According to GGA-PBEsol, a (11$\bar{2}$0)-oriented trigonal dititanium nitride surface (space group P$\bar{3}$1m) (film thickness 10.2 Å) has a mean density of states in a window of roughly ±0.2 eV centred on E$_F$ of 1.087 states/eV per atom.
At the EV93 level, the (11-20) surface of HfTaCN (space group P3m1) (4.6 Å film) shows a calculated E$_g$ of 0.00 eV.
According to PET-OMAD-S (machine-learned potential), orthorhombic Ta$_4$Re$_3$Ir (space group Pmmm) has a G$_H$ of 108.3 GPa, a polycrystalline Young's modulus (Hill) of 287.4 GPa, a highest zone-center phonon frequency of the computed cell of 201.7 cm-1, an isotropic Poisson ratio (VRH) of 0.327, a polycrystalline P-wave velocity of 4.683 km/s and a transverse acoustic velocity v$_T$ in polycrystalline form of 2.373 km/s.
At the GGA-PBEsol level, trigonal YZr$_3$Al$_8$ (space group P3m1) shows an elastic stiffness coefficient c$_{33}$ of 201.4 GPa, an elastic stiffness coefficient c$_{44}$ of 84.27 GPa and an isotropic Poisson ratio (VRH) of 0.187.
According to r²SCAN, the (010) surface of Ga4AlP3Sb2 (space group Cm) (4.0 Å film) has a surface formation energy of 0.56 J m-2.
At the MACE-MPA-0 (machine-learned potential) level, tetragonal Cd$_4$SnS$_5$ (space group I4/mmm) shows a B$_0$ of 64 GPa.
According to HSE, Co substituting for Ca in orthorhombic CaTiO3 (space group Pnma) (1 in 8) (remark: doubtful) has a calculated maximum gap around the Fermi energy of 3.356 eV. In experiments on undoped CaTiO3 (perovskite, Pnma), the band gap is 3.49 eV (commercial sample).
According to r2SCAN+SOC, a Zr atom occupying a Ti lattice site (site 3 of 4) in monoclinic Ti$_5$Nb$_3$CN$_7$ (space group Cm) (substituted fraction x = 1/10) has a substitution energy of 0.18 eV.
According to HSE, a Ta atom occupying a Mo lattice site in tetragonal MgMo$_2$Si$_2$ (space group P4/mbm) (substituted fraction x = 1/12) has a mean density of states in a window of roughly ±0.4 eV centred on E$_F$ of 0.137 states/eV per atom.
According to r²SCAN, monoclinic K$_2$SrZn$_2$S$_4$ (space group C2/m) has an average volume per atom of 25.6 A^3/atom.
At the r²SCAN level, a (11$\bar{2}$0)-oriented trigonal MnFe$_4$Co surface (space group P3m1) (film thickness 3.6 Å) (remark: doubtful: a missing or small moment may come from starting with too little spin, or none) shows a surface formation energy of 3.75 J m-2.
At the HSE level, a slab model of the (110) surface of Y$_3$Au$_2$Zn (t ≈ 13 Å, outermost Au atoms replaced with Cu) shows a work function of 3.32 eV.
According to r²SCAN, the (110) surface of HfCoNiGa (space group F-43m) (6.3 Å film) has a mean density of states in a window of roughly ±0.2 eV centred on E$_F$ of 0.402 states/eV per atom, a spin polarization ratio near the Fermi energy of -3.23 % and a largest local spin magnetic moment μ$_{spin}$ of 1.462 Bohr magnetons.
According to LDA, a neutral C interstitial in tetragonal americium (space group I4/mmm) (32-site supercell, all Δμ = 0 relative to the elemental phases) (remark: doubtful: it includes the strain energy of another functional's geometry) has a formation enthalpy of 1.07 eV.
At the GGA-PBEsol level, the (110) surface of BeGeAs2 (space group I-42d) (11.4 Å film) shows an electron affinity (EA) of 4.75 eV.
According to vdW-DF3-opt2, a two-dimensional crystal of monoclinic Pb$_5$S$_2$I$_6$ (space group C2/m) (N = 3 layers) has an electron affinity (EA) of 4.23 eV.